CdHg₄S₅ (R3m)
functional: revPBE
remark: doubtful: it includes the strain energy of another functional's geometry
E_f: -0.48 eV per atom